Simulation summary

trigonal Ba$_{3}$HfSn$_{2}$O$_{9}$ [P-3m1] was studied in DFT-PBEsol, where its bulk modulus K equals 158 GPa.